First-principles data

Formula & Space group & System & Theory & Remark & Result \\
\hline
Ge3 La4 Sn1 & Cm, monoclinic & (010) biaxial strain, ε = -3% & TASK & - & density of states within about 0.2 eV of the Fermi level 0.779 states/eV per atom \\
nickel disilicide & Fm$\bar{3}$m, cubic & - & mBEEF & - & calculated band gap 0.00 eV \\
Al1 Cu1 In1 Li1 S3 Te1 & P1, triclinic & - & HSE06 & - & highest zone-centre vibration of the computed cell 422.2 cm⁻¹; energy of mixing from LiCuInAlTe4 and LiCuInAlS4 in the I-4 structure 29.55 meV/atom \\
Be1 Cd2 Se4 Zn1 & R3m, rhombohedral & - & HSE06 & - & calculated smallest direct gap 1.926 eV \\
WAl & P4/nmm & - & sX-LDA & - & density of states within about 0.2 eV of the Fermi level 0.361 states/eV per atom; mean Fermi velocity 5.938 10⁵ m/s \\
zinc blende gallium antimonide & - & sheared by +4.5% between the [110] and [001] axes & vdW-DF-C09 & - & lowest optical phonon at the zone centre (negative if imaginary) 218.2 cm⁻¹ \\
Mg3 Se2 Te3 Zn2 & R3m, rhombohedral & (10$\bar{1}$0) biaxial strain, ε = +2% & r2SCAN & - & volume 29.5 Å³/atom \\
Fe1 V2 W1 & P4/mmm, tetragonal & - & PBEsol+SOC & doubtful: it includes the strain energy of another functional's geometry & energy of mixing from VW and VFe in the Pm-3m structure -2.763 meV/atom \\